First-principles data

When CdC2O2N2H6I2 [P-1] (scheme: MBD-FI, parts: chains) is calculated with HSE06 without dispersion (on r2SCAN+rVV10's structures), the HSE06 chain binding energy without vdW correction is 175 meV/Å.